Simulation summary

When a complex of a germanium-on-aluminum substitution and a hafnium-on-aluminum substitution in aluminum nitride (AlN) (charge +1, spin 1/2, about C1 symmetry, nucleus: N with 2 Al at 1.87 to 1.88 Å, 1 Ge at 1.94 Å and 1 Hf at 2.05 Å, 1.94 Å from the atom with the most spin) is calculated with PBEsol on HSE06 geometries (remark: this charge is never the stable one; the sign means little, as η is near 1), the C_Q(¹⁴N) is 1.71 MHz.